DFT results

## Ga hopping along Si⁰-Si²⁺-O at a Si(001)/SiO2 interface, model A (entry 32: Si-Si 2.36 Å, Si-O-Si 142°)
r²SCAN (VASP, relaxed, arrangements: 3, force limit: 0.02, mesh: 4, spin orbit: False) results
site energy difference (final site minus initial site): -1.59 eV

## As replacing Si in atomic plane 1 of the interface between amorphous Ti₀.₅₀Si₀.₅₀ and Si (site 2, coordinated to 1 Ti and 4 Si, wide sample 9)
HSE06 with spin–orbit coupling results
segregation energy E_seg from the bulk: -1.04 eV
electron injection barrier shift: -0.109 eV

## Σ17(410) grain boundary in Cu with substitutional O at the loose site
HSE06 (our DFT code, on a learned potential's structure, coarse mesh) results
segregation energy per point defect: -0.92 eV

## oxygen on a monolayer of Pd on Au(111), after 1 L of O2 at 700 K
kinetic Monte Carlo on the mean of r²SCAN and BEEF-vdW results
O_ads coverage: 0.01 ML

## substitutional As on Si site 1 of plane 4, with 4 Si nearest neighbors, in sample 1 of an amorphous Mo₀.₃₃Si₀.₆₇ contact to Si
r2SCAN meta-GGA results
dopant-induced volume change: 3.47 Å3
residual energy after dopant removal: 0.0012 eV
absolute residual volume change after dopant removal: 0.053 Å3

## Σ17(410) grain boundary in Cu (structure 2) with substitutional C at the tight site
r²SCAN (our DFT code, on a learned potential's structure, mesh ang: 32) results
segregation energy per point defect: -1.08 eV
specific grain-boundary energy: 0.6 J m⁻²

## Σ3(112) boundary in copper with S occupying interstitial void 1 and O substituting for Cu at the compressed site
r2SCAN meta-GGA results
segregation energy per point defect: -0.71 eV
grain boundary expansion: 1.57 Å

## Cu Σ11(332) grain boundary
LDA (CP2K, unrelaxed, basis: double-ζ polarised, grid ry: 600, mesh ang: 27, reach ang: 12, transmission mesh ang: 130) results
RA product: 0.183 fΩ m²

## SiCl(SiH₃) insertion into H₃Si-NH₂
CCSD(T) at the basis limit results
E_bind of the complex: 91.05 kJ mol⁻¹
barrier to insertion: -31.58 kJ mol⁻¹
ΔE of reaction: -206.72 kJ mol⁻¹

## Ru (101̄1) grain boundary with O at interstitial site 1, substitutional C at the loose site and substitutional S at the tight site
r2SCAN meta-GGA results
grain boundary expansion: 2.80 Å
RA product: 1.980 fΩ m²

## B hopping along Si⁰-Si³⁺-O at a Si(110)/SiO2 interface, model E (entry 2: Si-Si 2.30 Å, Si-O-Si 121°) with charge +1
HSE06 hybrid DFT results
formation energy referenced to the atom in crystalline Si and the host in the same charge state: 1.29 eV
site energy difference (final site minus initial site): 0.300 eV
activation barrier Ea for the diffusion jump: 1.85 eV

## oxygen on Ir_ML/Pt/Os(0001)
HSE06 (our DFT code, free layers: 2, k points: 12, layers: 6) results
energy of adsorption of oxygen at 1/4 ML surface coverage: -2.39 eV
Δφ(θ = 1/4 ML): 0.22 eV

## Bi hopping along Si³⁺-O-Si⁴⁺ at a Si(110)/SiO2 interface, model C (across 5: Si-O-Si 132°)
r²SCAN (CP2K, relaxed, force limit: 0.015) results
site energy difference (final site minus initial site): 0.05 eV

## oxygen on Ru(0001), after 3 L of O2 at 300 K
kinetic Monte Carlo on BEEF-vdW (VASP) results
O_ads coverage: 0.50 ML

## a (10-15) grain boundary in Ru with S for its roomy atom
LDA (VASP, on a learned potential's structure, mesh ang: 32) results
segregation energy per point defect: -1.27 eV
specific grain-boundary energy: 1.46 J m⁻²

## substitutional Ga on Ge site 4, coordinated by 3 Ti, 2 Ge and 1 Si, in atomic layer 1 of the Si₀.₅Ge₀.₅/amorphous Ti₀.₅₀(Si,Ge)0.50 interface (sample 9)
HSE06 (VASP, unrelaxed, k points: 2) results
segregation energy E_seg from the bulk: -0.73 eV
electron injection barrier shift: 0.233 eV

## a Σ5(310) grain boundary in Cu with S in hole 1
r²SCAN (our DFT code, on a learned potential's structure, mesh ang: 32) results
segregation energy per point defect: -0.73 eV
specific grain-boundary energy: 0.39 J m⁻²

## a-Ni₀.₅₀Si₀.₅₀/Si contact sample 3 with interstitial P in the film (site 2, neighbors: 1 Ni, 6 Si)
r²SCAN (VASP, relaxed) results
segregation energy E_seg from the bulk: -0.24 eV
electron injection barrier shift: -0.244 eV
dopant-induced volume change: 11.4 Å3

## B for Si in plane 3 (site 1, with 4 Si as neighbours) at a contact of amorphous Ti0.50Si0.50 on Si, wide sample 1
a tunnelling model on r²SCAN (our DFT code, unrelaxed) results
log10(ρc [Ω·cm²]): -8.82

## O* on the Au(111)-supported Os monolayer with -3% applied strain
the mean of r²SCAN and BEEF-vdW results
energy of adsorption of oxygen at 1/4 ML surface coverage: -3.50 eV
energy of interchanging the first and second layers of the O-covered surface: 1.1 eV atom⁻¹

## a-Ti₀.₅₀(Si,Ge)0.50/Si₀.₅Ge₀.₅ junction with Si replaced by P at site 3 of the amorphous layer (neighbors: 7 Ti + 2 Si, sample 2)
r2SCAN meta-GGA results
dopant-induced volume change: 2.88 Å3
residual energy after dopant removal: 0.0043 eV
absolute residual volume change after dopant removal: 1.1 Å3

## H migration along the Si⁰-Si³⁺-O path at the Si(110)/SiO₂ interface (model H, entry 52, Si-Si bond length 2.31 Å, Si-O-Si angle 146°)
r²SCAN (VASP, on a learned potential's structure, mesh: 2) results
activation barrier Ea for the diffusion jump: 1.36 eV

## oxygen adlayer on a Re(0001) slab strained by +1%
r²SCAN (VASP, free layers: 2, k points: 12, layers: 4) results
energy of adsorption of oxygen at 1/4 ML surface coverage: -3.79 eV

## oxygen adlayer on an Al(111) slab strained by -4.9%
the mean of r²SCAN and BEEF-vdW results
energy of adsorption of oxygen at 1/4 ML surface coverage: -4.35 eV
adsorption energy E_ads of the O added between 1/4 and 1/2 ML: -4.32 eV
adsorption energy E_ads of the O added between 1/2 and 1 ML: -4.57 eV
Δφ(θ = 1/4 ML): 0.09 eV
energy of interchanging the first and second layers of the O-covered surface: 0.00 eV atom⁻¹

## a (11-23) grain boundary in Ru with C in hole 1 and S in hole 2 and its roomy atom taken out
r²SCAN (CP2K, on a learned potential's structure) results
RA product: 0.695 fΩ m²

## O hopping along Si¹⁺-O-Si³⁺ at a Si(110)/SiO2 interface, model A (across 20: Si-O-Si 144°)
HSE06 (VASP, on relaxed structures) results
activation barrier Ea for the diffusion jump: 0.56 eV

## O/Al(1 ML)/Au/Al(111) system subjected to +2% strain
the mean of r²SCAN and BEEF-vdW results
energy of adsorption of oxygen at 1/4 ML surface coverage: -4.81 eV
adsorption energy E_ads of the O added between 1/4 and 1/2 ML: -4.96 eV
energy of interchanging the first and second layers of the O-covered surface: 2.4 eV atom⁻¹

## O* on the Os(0001)-supported Rh monolayer with -1.3% applied strain
the mean of r²SCAN and BEEF-vdW results
energy of adsorption of oxygen at 1/4 ML surface coverage: -1.86 eV
ν⊥(O) at 1/4 ML: 503 cm^-1
energy of interchanging the first and second layers of the O-covered surface: 0.071 eV atom⁻¹

## substitutional P on Si site 3 of plane 4, with 4 Si nearest neighbors, in sample 2 of an amorphous Co₀.₅₀Si₀.₅₀ contact to Si
HSE06 (VASP, unrelaxed) results
segregation energy E_seg from the bulk: -0.6 eV
electron injection barrier shift: -1.21 eV

## C in a void of the film (site 3, with 1 Ti and 2 Ge as neighbours) at a contact of amorphous Ti0.50(Si,Ge)0.50 on Si0.5Ge0.5, sample 4
HSE06 with spin–orbit coupling results
segregation energy E_seg from the bulk: -1.18 eV
electron injection barrier shift: -0.025 eV

## oxygen adsorbed on Ta(110)
the mean of r²SCAN and BEEF-vdW results
energy of adsorption of oxygen at 1/4 ML surface coverage: -5.02 eV
adsorption energy E_ads of the O added between 1/4 and 1/2 ML: -4.86 eV
adsorption energy E_ads of the O added between 1/2 and 1 ML: -4.05 eV
Δφ(θ = 1/4 ML): -0.35 eV
ν⊥(O) at 1/4 ML: 477 cm^-1
energy of interchanging the first and second layers of the O-covered surface: 0.00 eV atom⁻¹

## Ga(OH) + H₃Si–Cl insertion reaction
MP2 (PySCF, basis: jun-cc-pV(Q+d)Z) results
E_bind of the complex: 13.62 kJ mol⁻¹